DFT results

NiPb4 (#152), with the lattice vectors of NiSn4; HSE06 hybrid DFT; N(E) within ~0.4 eV of EF 0.369 states/eV per atom
Fe2Ni9Ge (#123); optB88-vdW; N(E) within ~0.4 eV of EF 0.899 states/eV per atom; spin polarisation near the Fermi level -44.06 %; largest atomic spin magnetic moment 2.826 Bohr magnetons
In5Al3N4As4 (R3m); DFT (PBEsol); N(E) within ~0.4 eV of EF 0.090 states/eV per atom
Al7P6Sb (#160); DFT (PBEsol); N(E) within ~0.4 eV of EF 0.064 states/eV per atom
NbW3SSe7 (#156), pressure: 4.5 GPa; DFT-LDA; N(E) within ~0.4 eV of EF 0.227 states/eV per atom
Ga2In2B2AsSb5 (#25); DFT (PBEsol); N(E) within ~0.4 eV of EF 0.071 states/eV per atom
TaPt4SSe9 (P3m1); r2SCAN+rVV10; N(E) within ~0.4 eV of EF 0.207 states/eV per atom
V9Nb2 (#12), pressure: 9 GPa; DFT (PBEsol); N(E) within ~0.4 eV of EF 1.492 states/eV per atom
W5MoN6 (#156); HISS+SOC; N(E) within ~0.4 eV of EF 0.503 states/eV per atom
Hf2TiIrO8 (#12), ε_biax = -1.5% in the (001) plane; r2SCAN meta-GGA; N(E) within ~0.4 eV of EF 0.215 states/eV per atom; spin polarisation near the Fermi level -71.59 %; largest atomic spin magnetic moment 0.648 Bohr magnetons; strain-induced change in total energy 5.067 meV per atom; mean in-plane normal stress in the tension-positive convention -4.430 GPa
Zr2NbW8 (#12), pressure: 6 GPa; DFT (PBEsol); N(E) within ~0.4 eV of EF 0.602 states/eV per atom
ZrCo6P4 (#187), ε_biax = +1.2% in the (10-10) plane; DFT (PBEsol); N(E) within ~0.4 eV of EF 0.684 states/eV per atom; strain-induced change in total energy 4.248 meV per atom; mean in-plane normal stress in the tension-positive convention 5.089 GPa
HfTa2C (Cmmm), Cmmm order with 44% unlike pairs; DFT (PBEsol); N(E) within ~0.4 eV of EF 0.514 states/eV per atom; energy measured from that of the Cmmm ordering with an unlike-pair fraction of 67% 138.4 meV per atom
Zr3Ti2Si3 (Cmcm), +1% biaxial strain in the (100) plane; DFT (PBEsol); N(E) within ~0.4 eV of EF 0.897 states/eV per atom; strain-induced change in total energy 1.443 meV per atom; mean in-plane normal stress in the tension-positive convention 1.398 GPa
Ni9AuSn2 (P4/mmm); PBEsol+SOC; N(E) within ~0.4 eV of EF 1.247 states/eV per atom; largest atomic spin magnetic moment 0.336 Bohr magnetons; maximum magnitude of the site-projected orbital moment 0.025 Bohr magnetons
Cr4MgGa (#129); DFT (PBEsol) (remark: not the ground state; doubtful); N(E) within ~0.4 eV of EF 0.676 states/eV per atom; spin polarisation near the Fermi level 5.39 %; Voigt–Reuss–Hill shear modulus 86.38 GPa; aggregate Young's modulus Y (VRH) 215.1 GPa; stiffness matrix element C11 281.7 GPa; stiffness matrix element C12 90.65 GPa